r2SCAN+rVV10 run on Cs3Ag2CdBr9 in P-3m1 finished: calculated band gap = 0.0 eV
r2SCAN+U run on Ni₂V₄O₉ in #9 finished: bulk over shear modulus = 2.38, longitudinal sound speed = 7.95 km/s, transverse sound speed = 4.12 km/s, mean sound speed = 4.62 km/s, Debye temperature = 641 K, minimum lattice thermal conductivity = 2.0 W/(m K)
r2SCAN + spin-orbit coupling run on CsRbCa₂As₂ in #99 finished: valence spin splitting = 0.00 meV, valence spin splitting coefficient α = 0.07 eV Å, conduction spin splitting = 0.00 meV
r2SCAN+rVV10 shifted to the HSE06 gap run on alpha-CsSnBr₃ finished: direct absorption at 589 nm = 14 per μm, efficiency of an ideal solar cell 0.5 μm thick by direct absorption = 21.8 %
DFT-r2SCAN run on LiBaB9O15 in R3c finished: hole mass (in the ab plane) = 31 m_e, hole mass (along c) = 16 m_e
r2SCAN+U run on TlMn(BO₃)₂ in #2 finished: electron density of states mass = 6.3 m_e, effective density of conduction states at 300 K = 4e+20 per cm³, distance to the next conduction band of its spin = 0.79 eV, hole mass = 4.1 m_e, hole density of states mass = 5.7 m_e, effective density of valence states at 300 K = 3.4e+20 per cm³
DFT-r2SCAN run on Cu2Mg3Si4O14 in C2/c finished: mean Bader charge (Cu) = 1.37 e, mean Bader charge (Mg) = 1.78 e, mean Bader charge (Si) = 3.33 e, mean Bader charge (O) = -1.53 e
DFT-r2SCAN run on Li₂CuMgF₆ in #1 finished: magnetisation = 0.12 T
DFT-r2SCAN run on VNi in #51 finished: states at the Fermi level per eV per atom of its element (V 3d) = 0.65, states at the Fermi level per eV per atom of its element (Ni 3d) = 0.39
r2SCAN+U run on RbTlPuF₆ in #163 finished: magnetisation = 0.25 T
DFT-r2SCAN run on La6AgSi2 in Immm finished: nearest neighbours (Si–Si) = 2.39 Å, nearest neighbours (La–Si) = 3.06 Å, nearest neighbours (La–Ag) = 3.23 Å
DFT-r2SCAN run on ScGa₂AlS₆ in #15 finished: elastic constant (C11) = 131 GPa, elastic constant (C12) = 44.7 GPa, elastic constant (C13) = 51.5 GPa, elastic constant (C22) = 130 GPa, elastic constant (C23) = 57.3 GPa, elastic constant (C33) = 145 GPa
r2SCAN+rVV10 run on RbK₃Cu₂As₂ in #6 finished: field gradient Vzz (Rb) = -3.80 ×10²¹ V/m², field gradient's asymmetry (Rb) = 0.20, quadrupole coupling size (Rb) = 12.3 MHz, highest NQR line (Rb) = 6.18 MHz, field gradient Vzz (Cu) = -8.95 ×10²¹ V/m², field gradient's asymmetry (Cu) = 0.02
r2SCAN+rVV10 run on Rb₃NaTh₂Te₆ in #12 finished: energy of formation = -1.4 eV/atom
DFT-r2SCAN run on Ba₂Pd₆AsP in #166 finished: field gradient Vzz (Ba) = -3.20 ×10²¹ V/m², field gradient's asymmetry (Ba) = 0.00, quadrupole coupling size (Ba) = 18.3 MHz, highest NQR line (Ba) = 9.14 MHz, field gradient Vzz (As) = -4.05 ×10²¹ V/m², field gradient's asymmetry (As) = 0.00
DFT-r2SCAN run on Li2Pb2CuB4O10 in C2/c finished: elastic constant (C44) = 52.1 GPa, elastic constant (C55) = 51.4 GPa, elastic constant (C66) = 40.5 GPa, elastic constant (C15) = -32.9 GPa, elastic constant (C25) = 2.5 GPa, elastic constant (C35) = -29.6 GPa
DFT-r2SCAN run on GdMg in #123 finished: states at the Fermi level = 0.72 per eV per atom
r2SCAN+rVV10 run on C16H12BrN in C2 finished: nearest neighbours (C–H) = 1.08 Å, nearest neighbours (C–N) = 1.16 Å, nearest neighbours (C–C) = 1.38 Å, nearest neighbours (C–Br) = 1.90 Å
r2SCAN+rVV10 shifted to the HSE06 gap run on C₁₈H₃₄B₂FeN₂ in #2 finished: refractive index at 589 nm (at 21° from a) = 1.65, refractive index at 589 nm (at 39° from b) = 1.66, refractive index at 589 nm (at 10° from c) = 1.73
r2SCAN+rVV10 run on Zn₂InSb₂ in #139 finished: colour CIELAB (L*) = 74, colour CIELAB (a*) = 6, colour CIELAB (b*) = -13, colour CIELAB (C*) = 14
DFT-r2SCAN run on Zr₃CNS in #164 finished: nearest neighbours (Zr–C) = 2.26 Å, nearest neighbours (Zr–N) = 2.31 Å, nearest neighbours (Zr–S) = 2.64 Å
r2SCAN+rVV10 run on KGdHgS₃ in #63 finished: electron density of states mass = 0.36 m_e, effective density of conduction states at 300 K = 5.4e+18 per cm³, distance to the next conduction band of its spin = 0.56 eV, hole mass = 1.2 m_e, hole density of states mass = 1.6 m_e, effective density of valence states at 300 K = 5.3e+19 per cm³
DFT-r2SCAN run on BaLaGa₄ in #71 finished: states at the Fermi level = 0.51 per eV per atom
r2SCAN+U run on ZnFe4F12 in C2/m finished: Neel temperature = 201 K, mean field temperature = 307 K, Curie Weiss temperature = -315 K, magnon bandwidth = 38 meV, fastest magnon speed = 13 km/s, slowest magnon speed = 8.6 km/s